Calculated properties

orthorhombic NiSi (Pnma), Pt-O pair (Pt on Ni's site and O off-centre on a vacant Ni site), MnP type structure, 96-site supercell by RPBE on rescaled r2SCAN geometries (remark: not checked against measurements; may include binding to the vacancy beside O; the interaction reaches far, so further shells and periodic images may matter; only an order of magnitude, with no vibrational entropy) => equilibrium log₁₀[c<sub>pair</sub>/(c<sub>1</sub> c<sub>2</sub>)] in dilute solution at 100 °C (c<sub>1</sub> and c<sub>2</sub> for unpaired atoms, all concentrations per host atom) 2.6, equilibrium log₁₀[c<sub>pair</sub>/(c<sub>1</sub> c<sub>2</sub>)] in dilute solution at 400 °C (c<sub>1</sub> and c<sub>2</sub> for unpaired atoms, all concentrations per host atom) 2.0
hexagonal Ru (P6<sub>3</sub>/mmc), Mg-O pair (Mg on Ru's site and interstitial O), 96-site supercell by r²SCAN (remark: not checked against measurements; only an order of magnitude, with no vibrational entropy) => equilibrium log₁₀[c<sub>pair</sub>/(c<sub>1</sub> c<sub>2</sub>)] in dilute solution at 100 °C (c<sub>1</sub> and c<sub>2</sub> for unpaired atoms, all concentrations per host atom) 15.1, equilibrium log₁₀[c<sub>pair</sub>/(c<sub>1</sub> c<sub>2</sub>)] in dilute solution at 400 °C (c<sub>1</sub> and c<sub>2</sub> for unpaired atoms, all concentrations per host atom) 8.4